| formula | space group | theory | electron effective mass [m_e] |
|---|---|---|---|
| CsSSbTe | R3m | r2SCAN+SOC | 0.19 |
| Cs3Li3P2 | R-3m | PBEsol | 0.22 |